Simulation summary

Experiment gives Sb (amorphous) a band gap of 0.1 eV. At the PBE+SOC level, rhombohedral antimony (space group No. 166) shows a theoretical band gap of 0.00 eV.

According to r2SCAN meta-GGA, AlGaO6Sc2 (space group No. 8) (uniaxial strain ε = -2% along [010]) has a theoretical band gap of 3.42 eV.

According to HSE06 hybrid DFT, GeHfO8Ti2 (space group No. 25) (-3% equibiaxial strain in (001)) has a theoretical band gap of 4.56 eV.

According to HSE03, S2Se6SnZr3 (space group No. 6) has a theoretical band gap of 0.00 eV.

According to PBE0@PBE, a nanosheet of GeSnTe2 has a theoretical band gap of 1.69 eV.

According to PBEsol+U, tetragonal PbTiO3 (space group P4mm) (+1.6% biaxial strain in the (001) plane) has a theoretical band gap of 2.13 eV.

At the HSE06@PBE level, GeO4Sn (space group No. 14) (+1.6% equibiaxial strain in (001)) shows a theoretical band gap of 2.14 eV.

At the RPBE level, a sheet of SnPtTe4 (+2.4% biaxial strain in its plane) shows a theoretical band gap of 0.18 eV.